Calculated properties

GaEt3 adsorbed on hydroxylated β-Ga2O3(010), with 5.8 terminal OH and 5.8 bridging OH per nm², non-dissociative adsorption, θ = 0.73 nm⁻²
functional: RPBE-D3//r²SCAN+rVV10
remark: not checked against measurements
adsorbate binding energy Eb (more negative = stronger binding): -1.06 eV

zinc-blende gallium monophosphide, phosphorus-site vacancy next to a nitrogen dopant on a phosphorus site, lowest-energy structure taken separately for each charge
functional: DFT-HSE06
remark: a charge isn't stable at this strain; not checked against measurements
charge transition level ε(+3/+1) relative to the VBM at -2% biaxial strain in the (001) plane, most favorable defect orientation: -0.056 eV

amorphous oxide with a metal composition of In:Ga:Zn = 4:1:1, In atom (bonded to 5 O at 2.06 to 2.27 Å), quenched sample no. 1, free of defects
functional: DFT-r2SCAN
remark: such values missed their lab check, which had only other elements; a learned potential made the glass; the sign means little, as η is near 1
¹¹⁵In quadrupolar coupling constant C_Q: 137 MHz
EFG asymmetry parameter η: 0.90

the reaction CHC(CH)O* + O* → CHC(C)O* + OH* on Ru(10-15)
functional: harmonic transition-state theory on r²SCAN+rVV10//rev-vdW-DF2
remark: the same calculation in rev-vdW-DF2 missed its lab check on barriers
log10 of the forward rate constant in site⁻¹ s⁻¹ at 200 °C and unit coverages: -3.5
log10 of the forward rate constant in site⁻¹ s⁻¹ at 300 °C and unit coverages: -0.6
log10 of the forward rate constant in site⁻¹ s⁻¹ at 400 °C and unit coverages: 1.4
300 °C reverse rate constant per site at unit coverages, log10(k/s⁻¹): -0.6

amorphous-phase ZrO2, reaction Zr-O + NH3 → Zr-NH2 + H-O of one molecule with one Zr-O bond, attack at the Zr of one ZrO7 unit, 2.02 Å bond taken as typical, leaving O shared by 3 Zr at 107° and 145° to this bond
functional: r²SCAN+rVV10
remark: a learned potential made the glass
computed E_LUMO − E_HOMO at Γ for the starting cell without the molecule: 4.07 eV
computed supercell band gap at Γ with the unreacted molecule nearby: 4.00 eV

SiH3⁻ + Hf(SiH3)3 fragmentation channel in DEA to gaseous Hf(SiH3)4
functional: r²SCAN-D4//ωB97X-D3(BJ)
remark: not checked against measurements
thermochemical onset at 0 K: 1.21 eV

H atom transfer from adsorbed SiH2Br to the Si-terminated (112) surface of tetragonal MoSi2, leaving SiHBr*
functional: RPBE//rev-vdW-DF2
remark: not checked against measurements
energy change of the surface reaction, each species adsorbed on its own: -0.24 eV

amorphous oxide with a metal composition of In:Ga:Zn = 1:1:4, Ga atom (neighbours O at 1.80, 1.80, 1.82 and 1.92 Å; nearest metal Zn at 2.91 Å; 2.46 Å from the defect) at interstitial H (charge +1; as a hydroxyl; nearest metals Ga at 2.5 Å, Zn at 2.5 Å, Zn at 2.5 Å, Zn at 2.6 Å and Zn at 2.9 Å)
functional: HSE06 ΔSCF on r²SCAN geometries
remark: not checked against measurements; a learned potential made the glass; without the cell's charged background, about 0.2 eV higher per unit of positive charge
XPS chemical shift ΔEb of the Ga 2p level relative to its mean in the defect-free film: 0.12 eV

cubic diamond (carbon), vacancy, lowest-energy structure taken separately for each charge
functional: DFT-r2SCAN
remark: the spin is unsure
minimum principal component of the elastic dipole tensor for q = 0 (positive = expansive): -3.4 eV
intermediate principal elastic dipole component, charge 0 (sign convention: positive = expansive): 5.2 eV
highest principal component of the elastic dipole tensor, P_max (charge state 0, positive for expansion of the host): 5.2 eV

an O vacancy in amorphous In-Ga-Zn oxide (In:Ga:Zn = 3:1:1), mean over samples
functional: HSE06 (relaxed in HSE06)
remark: a learned potential made the glass; not checked against measurements; the RPA puts such levels lower in energy; some of its traps are shallow in r2SCAN, and may ionise in a larger cell
trap depth below EC of the (+2/0) level, with the energetically preferred site taken for each charge: -0.39 eV

amorphous oxide with a metal composition of In:Ga:Zn = 4:2:3, O atom (bonded to 1 In and 2 Ga; to 2 In and 1 Ga without the defect; 3.26 Å from the defect) at an O vacancy holding one H (charge +1; as H on metal; the missing O was bonded to 2 In and 1 Ga; nearest metals Ga at 1.6 Å, In at 2.1 Å, In at 2.9 Å, In at 3.1 Å and Ga at 3.2 Å)
functional: HSE06 on r²SCAN geometries
remark: such values missed their lab check; a learned potential made the glass
¹⁷O QCC (C_Q): 4.91 MHz

Ca5Pb3 in P63/mcm, r2SCAN structure
functional: r²SCAN + spin-orbit coupling + Boltzmann transport with a constant mean free path
remark: the same calculation in r2SCAN missed its lab check; so anisotropic that a polycrystal's value can lie far from the mean
low-field ordinary Hall constant at 295 K for a field applied along the a direction (positive if hole-like): -14.4 ×10⁻¹⁰ m³/C
ordinary Hall resistivity per unit field ρH/B at 295 K for weak B along c (negative for electron-like conduction): -0.750 ×10⁻¹⁰ m³/C
ordinary Hall coefficient R0 in the weak-field limit at 295 K, averaged over directions (negative for electron-like carriers): -9.87 ×10⁻¹⁰ m³/C

Al2O3 on arsenic-terminated (001) In0.5Ga0.5As, Ga atom (bonded to 1 O at 1.93 Å and 3 As at 2.43 to 2.61 Å; bonded to the added O; 2.1 Å into the In0.5Ga0.5As from the interface) at O on As's site with added H (charge +2; 3.0 Å into the In0.5Ga0.5As from the interface) in a stack
functional: HSE06 ΔSCF
remark: atoms' shifts narrowly missed their lab check; one small model of the interface; the alloy is an ordered stand-in
Ga 2p binding energy shift referenced to the average in the interior of defect-free In0.5Ga0.5As: 1.08 eV

β-trisilicon tetranitride, oxygen in an interstitial position next to an aluminum dopant on a silicon site, charge +1, spin 1, about C1 symmetry, nucleus: N with 2 Si at 1.77 to 1.78 Å and 1 Al at 1.88 Å, with the most spin
functional: r²SCAN on HSE06 geometries
remark: in a test radical the isotropic part was over 25% off the all-electron value
¹⁴N isotropic hyperfine coupling constant: 17.9 MHz
dipolar hyperfine coupling T of ¹⁴N (A∥ = A_iso + 2T): 14.1 MHz

B-Ta2O5 in C2/c, Pt on Ta's site
functional: G₀W₀@r²SCAN + r²SCAN relaxation energies
remark: spin-orbit coupling matters here, and is left out; less sure for a partly filled d or f shell; a charge may not be stable; the host's gap is unsure; not converged with the cell's size; not checked against measurements
double acceptor level (−2/−1) above Ev: 3.80 eV
triple acceptor level (−3/−2) above Ev: 3.85 eV

(11-20)-plane 180° domain wall of wz-Al0.667Sc0.167Ga0.167N, armchair 180° wall, one random site decoration, 240 sites
functional: r²SCAN+rVV10
remark: not checked against measurements
domain wall formation energy (DWE): 267 mJ/m²
mean DW migration barrier, planar wall, per step: 254 mJ/m²

Al(OAc)2⁺ + OAc⁻ channel in the electron-impact ion-pair dissociation of gas-phase Al(OAc)3
functional: PBE0-D3(BJ)//ωB97X-D3(BJ)
remark: not checked against measurements
thermochemical onset at 0 K: 8.17 eV

methylated amorphous SiO2 with 2.8 Si-CH3/nm² and 1.4 OH/nm² (model of SiOCH), reaction O-H* + CoCp(CO)2 → O-Co(CO)2* + CpH (CoCp(CO)2 = dicarbonyl(cyclopentadienyl)cobalt) at a full inhibitor layer of bis(dimethylamino)dimethylsilane (bound by SiMe2(NMe2)2 + H* → SiC4H12N* + C2H7N; 0.7 per nm²), at a gas pressure of 10 Pa, in a 1.45 nm² simulation cell
functional: transition-state theory on r²SCAN+rVV10
remark: not checked against measurements; one patch of a glass that a learned potential made; the slab may have a lower form; with estimated vibrations
base-10 logarithm of the per-site net rate in s⁻¹ at 150 °C, assuming no competing reactions: -21.6
base-10 logarithm of the per-site net rate in s⁻¹ at 250 °C, assuming no competing reactions: -16.8
base-10 logarithm of the per-site net rate in s⁻¹ at 350 °C, assuming no competing reactions: -13.8

L12 scandium trialuminide in Pm-3m, indium dopant on an aluminum site
functional: DFT-PBEsol
remark: not checked against measurements
relaxation volume: 6.5 Å^3
minimum dE_f/dε over defect orientations for biaxial tensile strain in the (001) plane: -65 meV/%
maximum dE_f/dε over defect orientations for biaxial tensile strain in the (001) plane: -54 meV/%
strain sensitivity of the defect formation energy under [100] uniaxial tensile stress, signed minimum over orientations: -27 meV/%
rate of change of the formation energy with uniaxial-stress tensile strain along [100], highest value over orientations: -18 meV/%

aqueous cleavage of the Si-O bond of Si(OH)-O at a corner of the prism Si6O9, on the edge between its two triangles, whose other corners bear H (a cluster model of SiO2) by OH⁻, associative attack at 1 molar etchant, with 3 more water molecules included explicitly
functional: ωB97M-V/SMD//B3LYP-D4
remark: this method missed its lab check
Gibbs energy of activation at 25 °C taken as the largest increase from the reactants or any preceding minimum: 67.2 kJ mol⁻¹
log10 k (Eyring, per bond, k in s⁻¹, 25 °C, 1 M etchant): 1.0
log k2 (Eyring, per bond, k2 in M⁻¹ s⁻¹, 25 °C, infinite dilution): 6.3

polar orthorhombic (Pca21) Hf0.5Zr0.5O2 with Gd on 6.25% of the cation sites and compensating vacancies on 1.56% of the O sites, (001) film at +1% biaxial strain, one quasi-random Hf15Zr15Gd2O63 cell
functional: DFT-PBEsol
remark: not checked against measurements
average low-frequency dielectric constant at constant strain: 25.5
static dielectric constant normal to the film at fixed strain: 26.5
average high-frequency dielectric constant ε∞: 5.25
long-axis (a) static dielectric constant, strain-clamped: 22.0
ε22(0), electronic plus ionic, at fixed strain: 27.9
κ along the polar axis c (static, fixed strain): 26.5

gaseous SeCl(OEt), name: chloro(ethoxo)selenium
functional: ωB97M-V//ωB97X-D3(BJ)
cation relaxation energy (E_relaxed − E_neutral geometry): -0.35 eV
energy of the relaxed anion relative to the anion at the neutral geometry: -1.57 eV

S-site-doped 2H-MoS2 (P63/mmc) with an atomic ratio P/(S + P) of 1% (3.7×10²⁰ cm⁻³), bulk layered host at its undoped r2SCAN+rVV10 lattice constants, regularly spaced neutral dopants, without spin-orbit effects
functional: TASK on r²SCAN+rVV10 geometries
remark: not checked against measurements
Fermi energy measured down from the top of the valence band in the dopant-free host with as many holes and a uniform neutralizing background: 0.252 eV

the reaction ring-C6* → chain-C6* on Al-terminated θ-CuAl2(001), chain-C6: a chain of bare carbon atoms, ring-C6: a ring of bare carbon atoms
functional: harmonic transition-state theory on RPBE//rev-vdW-DF2
remark: the surface itself rearranges
lg(k_fwd/s⁻¹) at 200 °C: 1.2
lg(k_fwd/s⁻¹) at 300 °C: 3.4
lg(k_fwd/s⁻¹) at 400 °C: 5.0